BEEF-vdW against the same mixture relaxed again run on HfTi2B6 in No. 166, compare: mixture finished: energy in BEEF-vdW above the mixture of its competing phases = 26 meV per atom